{"compound": "tetragonal ordered Mg0.25Zn0.75ZrRh", "space_group": "I4mm", "system": "-2.4% uniaxial strain along [001], other dimensions held", "method": "r2SCAN", "average nearest-neighbor distance [Å]": 2.698, "minimum first-shell distance around Zr [Å]": 2.726, "distance from Zr to its farthest first-shell neighbor [Å]": 3.521}
{"compound": "tetragonal AgNiP", "space_group": "P4/nmm", "system": "on the lattice of MgNiP", "method": "r2SCAN", "average nearest-neighbor distance [Å]": 2.341, "average nearest-neighbor distance at the 9-coordinate Ag site [Å]": 2.794}
{"compound": "orthorhombic ordered Ge0.5Si0.5O2", "space_group": "Cmmm", "system": "+4.5% shear strain between [001] and [100]", "method": "r2SCAN", "average nearest-neighbor distance [Å]": 1.799, "minimum first-shell distance around Si [Å]": 1.793, "distance from Si to its farthest first-shell neighbor [Å]": 1.795}
{"compound": "monoclinic In2TiF6", "space_group": "C2/m", "system": "+3% shear strain between [001] and [010]", "method": "PBEsol", "average nearest-neighbor distance [Å]": 2.014, "minimum first-shell distance around Ti [Å]": 1.864, "distance from Ti to its farthest first-shell neighbor [Å]": 1.905}
{"compound": "orthorhombic AgAl7", "space_group": "Cmmm", "system": "on the lattice of CuAl7", "method": "r2SCAN", "average nearest-neighbor distance [Å]": 2.756, "average nearest-neighbor distance at the 12-coordinate Ag site [Å]": 2.793}
{"compound": "tetragonal AuInAg2", "space_group": "P4/mmm", "system": "on the lattice of AuInSn2", "method": "r2SCAN", "average nearest-neighbor distance [Å]": 3.025, "average nearest-neighbor distance at the 13-coordinate Ag site [Å]": 3.278}
{"compound": "orthorhombic Mo2TiSi3", "space_group": "Amm2", "system": "+1.5% uniaxial strain along [010], other dimensions held", "method": "r2SCAN", "average nearest-neighbor distance [Å]": 2.626, "minimum first-shell distance around Mo [Å]": 2.605, "distance from Mo to its farthest first-shell neighbor [Å]": 3.250}
{"compound": "monoclinic C3IN", "space_group": "P21/m", "system": "on the lattice of C3BrN", "method": "HSE06+D3", "average nearest-neighbor distance [Å]": 1.341, "avg. 1NN shell distance (I site) [Å]": 1.966}
{"compound": "tetragonal ordered Cd0.25Hg0.25Zn0.5Se", "space_group": "P-42m", "system": "on the lattice of CdHgZn2S4", "method": "HSE06", "average nearest-neighbor distance [Å]": 2.412, "average nearest-neighbor distance at the 4-coordinate Se site [Å]": 2.454}
{"compound": "cubic SrCa3Cu", "space_group": "Pm-3m", "system": "on the lattice of SrCa3Pt", "method": "r2SCAN", "average nearest-neighbor distance [Å]": 3.095, "average nearest-neighbor distance at the 6-coordinate Cu site [Å]": 2.858}
{"compound": "rhombohedral BiGaF6", "space_group": "R-3", "system": "+1% biaxial strain in the (11-20) plane, other dimensions held", "method": "HSE06", "average nearest-neighbor distance [Å]": 1.944, "minimum first-shell distance around Bi [Å]": 2.265, "distance from Bi to its farthest first-shell neighbor [Å]": 2.271}
{"compound": "orthorhombic Ti4Si3Pt", "space_group": "Cmmm", "system": "on the lattice of Ti4Si3Ge", "method": "r2SCAN", "average nearest-neighbor distance [Å]": 2.622, "average nearest-neighbor distance at the 12-coordinate Pt site [Å]": 2.782}
{"compound": "cubic ZnPd2Cu", "space_group": "Fm-3m", "system": "on the lattice of MgPd2Cu", "method": "r2SCAN", "average nearest-neighbor distance [Å]": 2.643, "average nearest-neighbor distance at the 8-coordinate Zn site [Å]": 2.643}
{"compound": "cubic Co4Ti3Al", "space_group": "Im-3m", "system": "on the lattice of Co4Ti3Fe", "method": "r2SCAN", "average nearest-neighbor distance [Å]": 2.555, "average nearest-neighbor distance at the 8-coordinate Al site [Å]": 2.555}
{"compound": "NiAg4Sn", "space_group": "C2/m", "system": "on the lattice of PdAg4Sn", "method": "r2SCAN", "average nearest-neighbor distance [Å]": 2.764, "average nearest-neighbor distance at the 12-coordinate Ni site [Å]": 2.895}
{"compound": "orthorhombic CuAsS", "space_group": "Pnma", "system": "on the lattice of AgAsS", "method": "PBEsol", "average nearest-neighbor distance [Å]": 2.333, "average nearest-neighbor distance at the 4-coordinate Cu site [Å]": 2.477}
{"compound": "orthorhombic In3AlNSb3", "space_group": "Amm2", "system": "+3% shear strain between [010] and [001]", "method": "r2SCAN", "average nearest-neighbor distance [Å]": 2.426, "minimum first-shell distance around In [Å]": 2.214, "distance from In to its farthest first-shell neighbor [Å]": 2.391}
{"compound": "AlZn", "space_group": "Cm", "system": "on the lattice of AlCu", "method": "r2SCAN", "average nearest-neighbor distance [Å]": 2.568, "average nearest-neighbor distance at the 12-coordinate Zn site [Å]": 2.647}
{"compound": "cooperite (platinum(II) sulfide)", "system": "+0.75% shear strain between [110] and [001]", "method": "r2SCAN", "average nearest-neighbor distance [Å]": 2.321, "minimum first-shell distance around Pt [Å]": 2.321, "distance from Pt to its farthest first-shell neighbor [Å]": 2.323}
{"compound": "TiSnPtS6", "space_group": "P3m1", "system": "+5.4% shear strain between [1-100] and [11-20]", "method": "r2SCAN+D3(BJ)", "average nearest-neighbor distance [Å]": 2.432, "minimum first-shell distance around S [Å]": 2.370, "distance from S to its farthest first-shell neighbor [Å]": 2.569}
{"compound": "orthorhombic Y2AsSe", "space_group": "Pmmn", "system": "on the lattice of La2AsSe", "method": "PBEsol", "average nearest-neighbor distance [Å]": 2.954, "average nearest-neighbor distance at the 6-coordinate Y site [Å]": 3.037}
{"compound": "hexagonal ordered In0.5Ga0.5S0.5Se0.5", "space_group": "P63mc", "system": "+0.75% shear strain between [1-100] and [0001]", "method": "HSE06+D3", "average nearest-neighbor distance [Å]": 2.491, "minimum first-shell distance around Se [Å]": 2.587, "distance from Se to its farthest first-shell neighbor [Å]": 2.588}
{"compound": "rhombohedral Sc4Ga3N7", "space_group": "R3m", "system": "on the lattice of Sc4In3N7", "method": "r2SCAN", "average nearest-neighbor distance [Å]": 2.274, "average nearest-neighbor distance at the 6-coordinate Ga site [Å]": 2.253}
{"compound": "CdTa2O6", "space_group": "Imm2", "system": "on the lattice of ZnTa2O6", "method": "HSE06", "average nearest-neighbor distance [Å]": 1.947, "average nearest-neighbor distance at the 5-coordinate Cd site [Å]": 2.232}